First-principles data

Within ωB97M-V/C-PCM//B3LYP-D4, the oxidation by aqueous H2SO5 of the Si-Si bond at a (100)-like SiH(OH)-Si edge site of the H-terminated Si10 cage model of silicon (3 further explicit waters, etchant at 1 mol/L, its parts already together, a second alternative to the lowest path found, multistep oxidation) (remark: this method missed its lab check) is found to have a ΔG‡ at 25 °C (maximum rise in G from the reactants or any prior minimum) of 114.8 kJ mol⁻¹.

Within DLPNO-CCSD(T)/CBS//B3LYP-D4 plus ωB97M-V/SMD solvation, the aqueous oxidation of the Si-Si bond of SiH(SiH3)2-SiH3 (a cluster model of silicon) by H2O2 (1 further explicit water, etchant at 1 mol/L, an alternative to the lowest path found, one-step oxidation) (remark: this method missed its lab check) is found to have a ΔG‡ at 25 °C (maximum rise in G from the reactants or any prior minimum) of 159.7 kJ mol⁻¹.

Within ωB97M-V/C-PCM//B3LYP-D4, Si–O bond scission in aqueous SiF3-OSiF3, a molecular model of SiO2, by H2O with the aid of H3PO4 (1 M etchant, 3 more waters treated explicitly, associative channel, distinct from the lowest-lying path found) (remark: this method missed its lab check; rough, as a constrained structure stands in for a saddle; the vibrations don't confirm a saddle) is found to have a ΔG‡ at 25 °C (maximum rise in G from the reactants or any prior minimum) of 37.9 kJ mol⁻¹.

Within ωB97M-V/C-PCM//B3LYP-D4, the aqueous oxidation of the Si-Si bond of SiH(OH)-SiH2 in the ring SiH(OH)(SiH2)3 (a cluster model of amorphous silicon) by HO2⁻ (3 extra explicit H2O, [etchant] = 1 M, multistep oxidation pathway) (remark: this method missed its lab check) is found to have a Gibbs free energy barrier at 25 °C (largest rise from the reactants or any preceding minimum, including off-path minima) of 45.6 kJ mol⁻¹ and a decadic logarithm of the Eyring–Polanyi rate per bond in s⁻¹ at 25 °C with etchant at 1 mol dm⁻³ of 4.8.

Within PBE0-D3(BJ)/SMD//B3LYP-D4, neutral Si–N hydrolysis of Si(NH2)3-NH2 (Si3N4 cluster model) in water (pure water, 6 explicit water molecules added, via the associative pathway) (remark: this method missed its lab check; ωB97M-V's Si-N barriers are far below those from measured etch rates) is found to have a ΔG‡ at 25 °C (maximum rise in G from the reactants or any prior minimum) of 65.1 kJ mol⁻¹ and a log10 of the pseudo-first-order Eyring rate constant per bond in s⁻¹ at 25 °C in pure water of 1.4.

the cleavage of the Si–Ge bond by HF in water for the Si(OH)3-Ge(SiH3)3 cluster model of SiGe (3 extra explicit H2O, [etchant] = 1 M, associative pathway) was studied in ωB97M-V/C-PCM//B3LYP-D4 (remark: this method missed its lab check; ωB97M-V's barriers for Ge and SiGe are far above those from measured etch rates), where its ΔG‡ at 25 °C (maximum rise in G from the reactants or any prior minimum) equals 65.5 kJ mol⁻¹ and its decadic logarithm of the Eyring–Polanyi rate per bond in s⁻¹ at 25 °C with etchant at 1 mol dm⁻³ equals 1.3.

the aqueous cleavage of the Ge-N bond of Ge(OH)3-NHGeH3 (a cluster model of germanium oxynitride) by H2O2 (keeping its O-O bond) (3 extra explicit H2O, [etchant] = 1 M, associative pathway) was studied in LC-ωPBE-D3(BJ)/SMD//B3LYP-D4 (remark: this method missed its lab check), where its ΔG‡ at 25 °C (maximum rise in G from the reactants or any prior minimum) equals 52.6 kJ mol⁻¹ and its decadic logarithm of the Eyring–Polanyi rate per bond in s⁻¹ at 25 °C with etchant at 1 mol dm⁻³ equals 3.6.

Within ωB97M-V/SMD//B3LYP-D4, the oxidation of Si(OH)F2-CH2SiH3 at its Si-C bond by HO2⁻ ion in water (cluster model of SiC or SiCO) (3 extra explicit H2O, [etchant] = 1 M, multistep oxidation pathway) (remark: this method missed its lab check; B3LYP-D4 and ωB97M-V disagree, so the saddle may be misplaced; probably too high, as this functional overestimates saddles with a long O-O bond) is found to have a Gibbs free energy barrier at 25 °C (largest rise from the reactants or any preceding minimum, including off-path minima) of 121.7 kJ mol⁻¹, a decadic logarithm of the Eyring–Polanyi rate per bond in s⁻¹ at 25 °C with etchant at 1 mol dm⁻³ of -8.5 and a base-10 logarithm of the second-order rate constant per bond in L/(mol·s) from the Eyring equation at 25 °C and infinite dilution of -2.8.

Within LC-ωPBE-D3(BJ)/SMD//B3LYP-D4, Si–O bond cleavage in Si(OSiH3)(OH)2-OH (a cluster model of SiO2) by H2F3⁻ in aqueous solution (1 M etchant, 3 more waters treated explicitly, associative channel, distinct from the lowest-lying path found) (remark: this method missed its lab check) is found to have a ΔG‡ at 25 °C (maximum rise in G from the reactants or any prior minimum) of 52.9 kJ mol⁻¹.

Within ωB97M-V/C-PCM//B3LYP-D4, the aqueous cleavage of the Si-O bond of Si(OSi(OH)3)F2-OSi(OH)3 (a cluster model of SiO2) by water (helped by H3PO4) (3 extra explicit H2O, [etchant] = 1 M, associative pathway) (remark: this method missed its lab check) is found to have a ΔG‡ at 25 °C (maximum rise in G from the reactants or any prior minimum) of 60.0 kJ mol⁻¹ and a decadic logarithm of the Eyring–Polanyi rate per bond in s⁻¹ at 25 °C with etchant at 1 mol dm⁻³ of 2.3.

Within LC-ωPBE-D3(BJ)/SMD//B3LYP-D4, the aqueous cleavage of the Si-F bond of Si(SiH3)3-F (a cluster model of silicon after a halogen's etch) by HO2⁻ (keeping its O-O bond) (1 M etchant, 3 more waters treated explicitly, associative channel, distinct from the lowest-lying path found) (remark: this method missed its lab check; rough, as a constrained structure stands in for a saddle) is found to have a ΔG‡ at 25 °C (maximum rise in G from the reactants or any prior minimum) of 37.6 kJ mol⁻¹.

the aqueous cleavage of the Ti-N bond of Ti(OH)3-NH2 (a cluster model of the oxidised surface of a nitride of Ti) by HF (3 further explicit waters, etchant at 1 mol/L, a path on which the metal first binds the new group) was studied in LC-ωPBE-D3(BJ)/SMD//B3LYP-D4 (remark: this method missed its lab check; the metal has fewer neighbors than in many solids, so may react far more easily than its film; the metal may hold too few waters; ωB97M-V's barriers on metals are below measured ones), where its ΔG‡ at 25 °C (maximum rise in G from the reactants or any prior minimum) equals 32.8 kJ mol⁻¹ and its decadic logarithm of the Eyring–Polanyi rate per bond in s⁻¹ at 25 °C with etchant at 1 mol dm⁻³ equals 7.0.

the aqueous cleavage of the Hf-O bond of Hf(OH)3-OY(OH)2(H2O) (a cluster model of doped or mixed HfO2) by OH⁻ (3 further explicit waters, etchant at 1 mol/L, hydrolysis) was studied in LC-ωPBE-D3(BJ)/SMD//B3LYP-D4 (remark: this method missed its lab check; the metal has fewer neighbors than in many solids, so may react far more easily than its film; the metal may hold too few waters; ωB97M-V's barriers on metals are below measured ones; forms with a further bridge, which can be much lower, were left out), where its ΔG‡ at 25 °C (maximum rise in G from the reactants or any prior minimum) equals 63.8 kJ mol⁻¹ and its decadic logarithm of the Eyring–Polanyi rate per bond in s⁻¹ at 25 °C with etchant at 1 mol dm⁻³ equals 1.6.

Within ωB97M-V/C-PCM//B3LYP-D4, aqueous H2O2 oxidizing the Si-Si bond of the silicon model cluster SiF3-SiF3 (3 extra explicit H2O, [etchant] = 1 M, multistep oxidation pathway) (remark: this method missed its lab check) is found to have a ΔG‡ at 25 °C (maximum rise in G from the reactants or any prior minimum) of 31.8 kJ mol⁻¹ and a decadic logarithm of the Eyring–Polanyi rate per bond in s⁻¹ at 25 °C with etchant at 1 mol dm⁻³ of 7.2.

Within r2SCAN-D4/SMD//B3LYP-D4, the aqueous cleavage of the Ge-O bond of GeH(GeH3)2-OH (a cluster model of germanium) by OH⁻ (3 extra explicit H2O, [etchant] = 1 M, associative pathway) (remark: this method missed its lab check) is found to have a ΔG‡ at 25 °C (maximum rise in G from the reactants or any prior minimum) of 32.8 kJ mol⁻¹ and a decadic logarithm of the Eyring–Polanyi rate per bond in s⁻¹ at 25 °C with etchant at 1 mol dm⁻³ of 7.0.

the aqueous cleavage of the Si-O bond of Si(OH)F2-OSiH3 (a cluster model of SiO2) by water (no further explicit waters, etchant at 1 mol/L, associative path) was studied in PBE0-D3(BJ)/SMD//B3LYP-D4 (remark: this method missed its lab check), where its ΔG‡ at 25 °C (maximum rise in G from the reactants or any prior minimum) equals 117.9 kJ mol⁻¹ and its log10 of the pseudo-first-order Eyring rate constant per bond in s⁻¹ at 25 °C in pure water equals -7.9.